Calculated properties

formula  space group  case  functional  remark  result
BiAs₃S₆  P2₁/m, #11  -  optB86b-vdW  doubtful: it includes the strain energy of another functional's geometry  E_form -0.29 eV/atom
IrGe₄  Ccce, #68  (0 0 1) face, 11.4 Å slab  HSEsol  doubtful: it includes the strain energy of another functional's geometry  specific surface energy 1.37 J/m^2
Na2Pb25Se27  I4mm  middle pair  r2SCAN  -  closest separation of the Na atom pair 6.082 Å
MgSc2SnO6  P-3m1  -  PBEsol  -  lowest optical phonon frequency at Γ (imaginary shown as negative) 79.28 cm-1